First-principles data

When a Si atom (bonded to 4 O at 1.56 to 1.77 Å; 2.7 Å from the defect's centre; 1.2 Å into the amorphous SiO2 from the interface) at an O vacancy (charge +2; 2.9 Å into the amorphous SiO2 from the interface) in a stack of a-Al₂O₃ on a-SiO₂ is calculated with PBEsol ΔSCF on HSE06 geometries (remark: atoms' shifts narrowly missed their lab check; one small model of the interface; the frozen core made Si's shifts 12% too large in test molecules), the core-level Si 2p binding-energy shift (relative to the mean line inside the amorphous SiO2 without the defect) is 1.27 eV, the initial-state part of the Si 2p shift (relative to the mean line inside the amorphous SiO2 without the defect) is 1.39 eV and the final-state (screening) part of the Si 2p shift (relative to the mean line inside the amorphous SiO2 without the defect) is -0.12 eV.

When a Zn atom (neighbours O at 1.88, 1.97, 2.05, 2.08 and 2.50 Å; nearest metal In at 2.91 Å) in amorphous In-Ga-Zn-O (In:Ga:Zn = 2:3:1) (no defects, quench #4) is calculated with r²SCAN ΔSCF (remark: not checked against measurements; a learned potential made the glass), the core-level Zn 2p binding-energy shift (relative to its element's mean in the defect-free film) is 0.20 eV.

When a Ti atom (bonded to 1 H at 1.77 Å and 6 N at 2.11 to 2.17 Å; bonded to the added H; 2.1 Å into the electrode from the electrode's outer plane) at interstitial H (3.2 Å into the electrode from the electrode's outer plane) in a stack of amorphous HfO2 between TiN(001) electrodes is calculated with LAK ΔSCF on r²SCAN geometries (remark: atoms' shifts narrowly missed their lab check; one small model of the interface; the stack has a lower, rebuilt form), the core-level Ti 2p binding-energy shift (relative to the same atom without the defect) is -0.05 eV.

We ran ωB97M-V//ωB97X-D3(BJ) on the gas-phase dissociation WCl5(NHtBu)⁻ → WCl5⁻ + NHtBu (remark: not checked against measurements; far from the other functionals) and found that its dissociation energy at 0 K is 2.40 eV.

We ran PBEsol on randomly placed Al vacancies in Sc2Al (space group P63/mmc) (5.9 per 100 lattice sites, or 18% of the Al sites) (remark: many defects may have changed form on relaxing) and found that its root-mean-square displacement of the atoms from their lattice sites is 0.33 Å and its largest principal strain against the perfect crystal at equal volume (in any cell, uncertain by up to 2 points) is 1.6 %.

We ran rev-vdW-DF2//r²SCAN+rVV10 on the etch step Br2(g) → Br (on a further Ge) + Br (on the site's own Ge), with the surface's Ge-Ge and Ge-Ge (the named bond) parted, and Ge-H formed (the first reaction of Br2 near the Ge-Ge back bond of (*Ge)3GeH) on H-Ge(111) surface with each top Ge atom singly terminated (cell area 1.25 nm²) (remark: not checked against measurements) and found that its adsorption energy before reaction (negative if bound) is -0.46 eV and its reaction energy (from the separated reactants to the product) is -0.66 eV.

We ran LC-ωPBE-D3(BJ)/SMD//B3LYP-D4 on the aqueous cleavage of the Sc-N bond of Sc(OH)2(H2O)-NHSc(OH)2(H2O) (a cluster model of ScN) by H2O2 (keeping its O-O bond) (3 further explicit waters, etchant at 1 mol/L, a path on which the metal first binds the new group) (remark: this method missed its lab check; the change with temperature is unreliable; the metal has fewer neighbors than in many solids, so may react far more easily than its film; the metal may hold too few waters; ωB97M-V's barriers on metals are below measured ones; forms with a further bridge, which can be much lower, were left out) and found that its log10 of the Eyring rate per bond in s⁻¹ (80 °C, 1 mol/L of etchant) is 4.5.

We ran HSE06 on r²SCAN geometries on an H atom (of a hydroxyl; nearest O at 0.992 and 1.59 Å; its O has Zn at 2.01 Å (which has 4 O), Zn at 2.04 Å (4 O), Zn at 2.11 Å (4 O)) at interstitial H (charge -1; as a hydroxyl; nearest metals Zn at 2.4 Å, Ga at 2.4 Å, Zn at 2.5 Å, Zn at 2.7 Å and Zn at 2.7 Å) in amorphous Ga-Zn-O with Ga:Zn = 1:5 (remark: such values missed their lab check, which had only other elements; a learned potential made the glass; metals trap two of the electrons, and in HSE06 such forms are almost never as stable as charge +1; includes a lasting rearrangement of the glass) and found that its quadrupole coupling C_Q of ²H is 0.202 MHz and its field-gradient asymmetry η is 0.01.